Simulation summary

Q: What does HSEsol give for In at the Hf position next to a vacancy on the O sublattice in baddeleyite-type hafnium oxide (ground-state structure at each charge state q) (remark: not checked against measurements)?
A: The min eig(Pij), elastic dipole tensor, q = +1, EF − E_VBM = 0 (positive for expansion) is -2.4 eV, the median eigenvalue of Pij for q = +1 and EF = Ev (positive = lattice expansion) is 2.7 eV and the highest principal component of the elastic dipole tensor, P_max (charge state +1, Fermi level at the valence band maximum, positive for expansion of the host) is 5.1 eV.

Task: estimate the rev-vdW-DF2 result for the band of the bend of OH bonded to Ga and In (mixed with the bend of NH bonded to C and Si; the lower in wavenumber of 2 such; one mode per cell) at the reacting site before the step O-H* + O-SiH2(NHtBu)* → (O)2SiH2* + tBuNH2 (earlier: SiH2(NHtBu)2 binds at O-H and loses NHtBu as tBuNH2) on amorphous InGaZnO4 with 6.9 OH/nm² (lateral cell size 1.2 nm²) (remark: such values missed their lab check in r2SCAN+rVV10; one small patch, and a learned potential made the glass).
Answer: harmonic vibrational wavenumber ν̃ 669 cm^-1

Q: What does HSE06 ΔSCF give for an O atom (bonded to 3 Al at 1.73 to 1.83 Å; 4.3 Å from the defect's centre; 3.1 Å into the amorphous Al2O3 from the interface) at an O vacancy (charge 0; 0.5 Å into the amorphous Al2O3 from the interface) in a stack of amorphous ZrO2 on an amorphous Al2O3 substrate (remark: atoms' shifts narrowly missed their lab check; one small model of the interface)?
A: The O 1s BE shift vs. the same atom without the defect is 0.01 eV.

Task: estimate the G0W0@ωB97X-D3(BJ)//ωB97X-D3(BJ) result for gaseous AlBrI2 (name: bromodiiodoaluminium) (remark: not checked against measurements).
Answer: binding energy of occupied level 8, counted from the highest, with levels of like energy grouped 14.6 eV, binding energy of occupied level 9, counted from the highest, with levels of like energy grouped 21.5 eV and binding energy of occupied level 10, counted from the highest, with levels of like energy grouped 24.4 eV

Q: What does PBEsol give for palladium atoms randomly occupying cobalt lattice sites in cubic cobalt disilicide (Fm-3m, cubic) (concentration 36% on the cobalt sublattice, 12.1 per 100 sites overall)?
A: The minimum Pd–Pd nearest-neighbor distance is 3.76 angstrom, the shortest Pd–Co distance is 3.76 angstrom, the shortest Pd–Si distance is 2.40 angstrom, the minimum Co–Co nearest-neighbor distance is 3.73 angstrom, the shortest Co–Si distance is 2.25 angstrom and the minimum Si–Si nearest-neighbor distance is 2.47 angstrom.

Q: What does HSE06 give for Sr on Zr's site in monoclinic ZrO2 (P21/c) (charge -1, spin 1/2, about C1 symmetry, nucleus: O with 2 Zr at 2.04 to 2.11 Å, 1 O at 2.09 Å and 1 Sr at 2.38 Å, with the most spin) (remark: this charge is never the stable one)?
A: The integrated p spin density inside the atomic PAW sphere is 0.479 electrons.

Task: estimate the transition-state theory on HSE06-D3(BJ)//r2SCAN+rVV10 result for the reaction O-H* + FeCp2 → O-Fe(C5H5)* + CpH (first ligand exchange) on hydroxylated α-Al2O3 substrate, (0001) face, bridging OH site density 15.3 nm⁻² (1.37 nm² slab cell) (remark: r2SCAN+rVV10 missed its lab check on barriers; a spin crossing wasn't calculated; its electronic state is in doubt).
Answer: log10 of the rate constant in s⁻¹ from the adsorbed state at 100 °C -26.0, log10 of the rate constant in s⁻¹ from the adsorbed state at 200 °C -17.4, log10 of the rate constant in s⁻¹ from the adsorbed state at 300 °C -11.9 and log10 of the rate constant in s⁻¹ from the adsorbed state at 400 °C -7.9

Task: estimate the r2SCAN result for Pt2Si (I4/mmm) (in shear on (010) along [100], other stresses relaxed).
Answer: lowest phonon frequency at 3.9% shear strain (small-supercell wavevectors, translational modes excluded, negative if imaginary) 2.23 THz

Task: estimate the r2SCAN with a full core hole result for an O atom (of a hydroxyl; neighbours Zn at 2.10 Å (which has 4 O), In at 2.21 Å (5 O), In at 2.28 Å (5 O); H at 1.007 Å; 1.01 Å from the defect) at interstitial H (charge +1; as a hydroxyl; nearest metals Ga at 2.5 Å, Zn at 2.6 Å, In at 2.7 Å, Zn at 2.8 Å and In at 3.0 Å) in amorphous indium gallium zinc oxide with an atomic ratio of In:Ga:Zn = 2:1:1 (spectral broadening 1 eV, measured ZnO peak used as the energy calibration standard) (remark: not checked against measurements; a learned potential made the glass; includes a lasting rearrangement of the glass).
Answer: oxygen K-edge photoabsorption cross section at peak 1 of 3 0.86 Mb, σ_abs at O K-edge peak 2 of 3 1.27 Mb and O K-edge absorption cross section at the 3rd of 3 peaks 0.38 Mb

Task: estimate the transition-state theory on ωB97M-V//PBE0-D3(BJ) result for the gas-phase reaction Sr(Me-amd)2 + H2O → Sr(OH)(Me-amd) + HMe-amd (Me-amd: N,N'-dimethylacetamidinato) (remark: not checked against measurements; the saddle lies below the separated products; the reactants first form a complex; the barrier from the reactants' complex may be much higher; at the collision or kT/h limit).
Answer: log10 of the pseudo-first-order rate constant in s⁻¹ at 100 Pa of co-reactant and 400 °C 6.9

Task: estimate the PBEsol on HSE06 geometries result for antisite Ga on the As sublattice next to N at the As position in ZB gallium arsenide (charge +1, spin 1/2, about C1 symmetry, nucleus: As with 4 Ga at 2.44 to 2.54 Å, 3.83 Å from the atom with the most spin) (remark: the isotropic part lacks core polarization; in a test radical the isotropic part was over 25% off the all-electron value).
Answer: ⁷⁵As isotropic hfcc 39.9 MHz and b(⁷⁵As) (anisotropic hf term, A∥ = a + 2b) 19.8 MHz

Q: What does r2SCAN on HSE06 geometries give for Au at the Ga position in wurtzite gallium nitride (charge -1, spin 1/2, about C3v symmetry, nucleus: Ga with 4 N at 1.95 to 1.96 Å, 5.15 Å from the atom with the most spin)?
A: The ⁶⁹Ga quadrupole coupling constant is 0.46 MHz and the atomic spin population (Voronoi partitioning) is 0.004 electrons.

Q: What does PBE0-D3(BJ)//ωB97X-D3(BJ) give for the gas-phase proton-transfer reaction Hf(CH3O)4 + HBr → Hf(CH3O)3Br + CH3OH (remark: the same calculation in ωB97M-V missed its lab check on transition metals' reaction enthalpies)?
A: The molar reaction enthalpy ΔrH at T = 298 K is -42.9 kJ/mol.

Task: estimate the binary-encounter-Bethe (BEB) theory on G0W0 levels//ωB97X-D3(BJ) result for gaseous Cu(acac)(thf) (name: (acetylacetonato)(tetrahydrofuran)copper) (remark: not checked against measurements).
Answer: electron-impact total ionization cross section (TICS) at 50 eV 30.7 Å², electron-impact total ionization cross section (TICS) at 70 eV 33.3 Å², electron-impact total ionization cross section (TICS) at 100 eV 33.3 Å², electron-impact total ionization cross section (TICS) at 200 eV 28.0 Å², electron-impact total ionization cross section (TICS) at 500 eV 17.4 Å² and electron-impact total ionization cross section (TICS) at 1000 eV 10.9 Å²

Task: estimate the r2SCAN+rVV10 result for the removal of one surface atom as In(g) on InP (110) surface, bare before adsorption, with 2.7 × 10¹⁴ N atoms/cm² adsorbed (lateral cell area of 1.47 nm²) (remark: not checked against measurements; a rebuilt layer, which a real surface needn't reach; an upper bound).
Answer: lowest removal energy found among the sites, with any ligands supplied by the surface 3.96 eV

Task: estimate the r2SCAN+rVV10 result for the reaction O-H* + AlMe3 → O-AlMe2* + CH4 (first ligand exchange) on hydroxylated β-Ga2O3(010) with 5.8 terminal and 5.8 bridging OH/nm² (1.37 nm² slab cell).
Answer: length of the newly formed Al-O bond in the product 1.82 angstrom

Task: estimate the rev-vdW-DF2 result for Cu(CF2C(O)CHC(CF3)O)(hfac) adsorbed on Al/Cu-terminated η2-CuAl(001) (axes b < c < a) (hfac: hexafluoroacetylacetonate) (remark: some starts fell apart, so it may be short-lived).
Answer: maximum C–F bond distance in the adsorbate 1.39 angstrom and d(Cu–C) in the adsorbate 2.08 angstrom

Task: estimate the PBEsol result for perovskite BaTiO3 where K substitutes for 4 Ba and Nb substitutes for 4 Ti, per 8 formula units (single SQS, fully relaxed, space group Cc, pseudocubic a ≤ b ≤ c) (remark: the same calculation in r2SCAN+rVV10 missed its lab check; the cell is polar, so this may be a frozen ferroelectric's response).
Answer: soft-mode frequency ωs in the a direction 63 cm^-1, polar soft-mode frequency ωSM along b 63 cm^-1, wavenumber of the soft transverse optical phonon polarised along c 63 cm^-1, soft-mode fraction of the ionic dielectric constant along a 0.12, soft-mode fraction of the ionic dielectric constant along b 0.22 and proportion of the ionic dielectric response along c arising from the soft phonon 0.22

Task: estimate the r2SCAN+rVV10 result for antipolar orthorhombic Pbca ZrO2 with cation fractions of 6.25% lanthanum and 3.12% tungsten (stress-free, Zr29La2WO64 SQS supercell, one configuration) (remark: not checked against measurements).
Answer: energy difference from the polar Pca2_1 phase, E − E(Pca2_1) -15.0 meV per formula unit

Q: What does r2SCAN+rVV10 give for the band of the O-H stretch of OH bonded to Zr (one mode per cell) at the reacting site after the step Zr-O-H* + Hf(NMe2)4 → Zr-O-Hf(NMe2)3* + HNMe2 (earlier: ZrCl4 binds at O-H and loses Cl as HCl, then H2O replaces the grafted group's Cl with OH, releasing HCl (three times)) on α-cristobalite SiO2(101) with 4.9 single silanols per nm² (1.6 nm² cell) (remark: such values missed their lab check in r2SCAN+rVV10; the product may have lower forms)?
A: The harmonic vibrational wavenumber ν̃ is 3849 cm^-1, the fundamental frequency in the Morse oscillator model is 3664 cm^-1 and the harmonic frequency with H replaced by D is 2804 cm^-1.

Q: What does PBEsol give for a perovskite cell of 8 CaTiO3 units with co-substitution of 1 Ca by Sr and 1 Ti by Zr (single quasi-random supercell, zero stress) (remark: not checked against measurements; the perovskite cell's tilts and polarity may come from its cation order)?
A: The ΔEf w.r.t. 0.875 CaTiO3 + 0.125 SrZrO3 (both perovskite) is 58.4 meV per formula unit.

Q: What does HSE06-D3(BJ)//r2SCAN+rVV10 with a ωB97M-V cluster correction give for the etch step (*N)2(*NH)Ti(NH2) + HF(g) → (*N)2(*NH)TiF + NH3(g) (HF replacing NH2; Ti in place of the reacting Si atom) on (0001)-oriented β-Si3N4 covered by NH2 and NH species at respective areal densities of 6.0 and 6.0 per nm² (periodic slab with a lateral area of 1.50 nm²) (remark: not checked against measurements; a proton is already shared or passed in the adsorbed state)?
A: The pre-reaction adsorption energy (negative = favorable) is -0.95 eV.

Q: What does LAK on r2SCAN geometries give for an O atom (bonded to 4 Zn; 3.14 Å from the defect) at interstitial H (charge -1; as H on metal; nearest metals Zn at 1.6 Å, Ga at 2.9 Å, Zn at 3.0 Å, Zn at 3.2 Å and Ga at 3.4 Å) in amorphous Ga-Zn mixed oxide with a molar Ga-to-Zn ratio of 1:2 (remark: such values missed their lab check; a learned potential made the glass; usually not the lowest form at this charge)?
A: The oxygen-17 quadrupolar coupling C_Q is -0.94 MHz.

Task: estimate the LC-ωPBE-D3(BJ)/SMD//B3LYP-D4 result for the aqueous-phase Si-O bond-breaking reaction between the HF2⁻ anion and Si(OH)3-OH (microsolvated by 4 extra waters, 1 mol/L etchant, associative route) (remark: this method missed its lab check).
Answer: ΔG of the reactant complex vs. separated reactants (25 °C) 10.0 kJ/mol, relative Gibbs energy of TS1 (Si-F bond forming and H transfer, 25 °C, separated reactants taken as zero) 55.1 kJ/mol, Gibbs free energy of the first intermediate (adduct) relative to the separated reactants at 25 °C 35.0 kJ/mol, Gibbs free energy change from the separated reactants to the second intermediate, an adduct, at 25 °C 25.2 kJ/mol, relative Gibbs energy of TS3 (Si-O scission, 25 °C, separated reactants = 0) 31.3 kJ/mol and ΔG(separated reactants → product complex) at 25 °C 0.8 kJ/mol

Task: estimate the RPBE at r2SCAN's lattice result for C at the N position next to a vacancy on the B sublattice in c-boron nitride (trigonal C_3v center, charge q = 0).
Answer: average distance between the defect C atom and 3 neighboring B atoms 1.553 angstrom

Task: estimate the result of a mean-field microkinetic model on RPBE//rev-vdW-DF2 (worse than guessing on published processes) for ZrI4/Si2H6 thermal ALD of ZrSi2 on the Si-terminated ZrSi2(021) surface (axes c < a < b) (doses: 10 Pa for 2 s then 100 Pa for 10 s, with 5 s purges) (remark: this model missed its lab check; some by-products' volatility is assumed; no growth of ZrSi2; that may be false, as this functional puts deposition too far uphill).
Answer: net Si gain per ALD cycle at a substrate temperature of 100 °C 0.00 atoms/nm², net Zr gain per ALD cycle at a substrate temperature of 100 °C 0.00 atoms/nm², net Si gain per ALD cycle at a substrate temperature of 200 °C 0.00 atoms/nm², net Zr gain per ALD cycle at a substrate temperature of 200 °C 0.00 atoms/nm², net Si gain per ALD cycle at a substrate temperature of 300 °C 0.00 atoms/nm² and net Zr gain per ALD cycle at a substrate temperature of 300 °C 0.00 atoms/nm²

Q: What does r2SCAN give for Cu_i at the As-terminated core of the 30° Shockley partial in cubic aluminum arsenide (F-43m, cubic) (Burgers vector 1/6⟨112⟩, line along ⟨110⟩, glide plane (111), core structure: glide set, with its core atoms paired along the line, one defect per 16.1 Å of line) (remark: not checked against measurements)?
A: The +1/-1 charge-state transition energy in the bulk crystal, away from the dislocation, referenced to the bulk valence band edge is 1.80 eV.

Task: estimate the r2SCAN result for rock salt ZnO with In on 12.5% of the cation sites and compensating vacancies on 6.25% of the cation sites (stress-free, one quasi-random Zn39In6O48 cell) (remark: the same calculation in HSE06 missed its lab check).
Answer: computed band gap (counting any defect levels) 1.34 eV

Task: estimate the r2SCAN result for an In atom (bonded to 5 O; to 6 O without the defect; 3.69 Å from the defect) at an O vacancy holding two H (charge +2; as one H on metal and a hydroxyl; the missing O was bonded to 3 In; nearest metals In at 2.1 Å, In at 2.1 Å, In at 2.2 Å, In at 3.0 Å and In at 3.5 Å) in amorphous indium gallium zinc oxide with an atomic ratio of In:Ga:Zn = 4:1:1 (remark: such values missed their lab check, which had only other elements; a learned potential made the glass; the structure isn't a minimum in HSE06; the sign means little, as η is near 1).
Answer: ¹¹⁵In quadrupolar coupling constant C_Q -211 MHz and η (EFG) 0.93

Q: What does r2SCAN give for an In atom (bonded to 6 O at 2.07 to 2.29 Å) in amorphous In-Zn mixed oxide with a molar In-to-Zn ratio of 5:1 (undefected host, quenched structure no. 6) (remark: such values missed their lab check, which had only other elements; a learned potential made the glass; the sign means little, as η is near 1)?
A: The ¹¹⁵In quadrupolar coupling constant C_Q is 248 MHz and the η (EFG) is 0.99.

Q: What does r2SCAN ΔSCF on r2SCAN+rVV10 geometries give for a surface O atom (bonded to O and 3 Ti; 1.8 Å below the adsorbate-free surface's top heavy atom) beside reacted F2 (split into 2 × F (on Ti)) on hydroxylated anatase TiO2(001) surface (4.7 terminal OH/nm²) (surface coverage 0.78 nm⁻²) (remark: its lab check passed, but had no case like this; the real surface's full reconstruction is left out; other products may be lower; less sure, as electrons probably drifted into a level that the hole pulls down)?
A: The O 1s binding energy (referenced to the vacuum level of the adsorbate-free surface, calibrated to one measured line) is 538.54 eV, the XPS chemical shift of O 1s from the substrate component is 2.89 eV and the ΔBE_final(O 1s) vs. substrate peak is 0.53 eV.

Q: What does HSE06 on r2SCAN+rVV10 geometries give for HfO2:Sc,H (P21/c monoclinic) with 6.25% cation-site Sc and 3.12% anion-site H (stress-free, Hf30Sc2O62H2 SQS supercell, one configuration) (remark: not checked against measurements)?
A: The computed band gap (counting any defect levels) is 5.80 eV.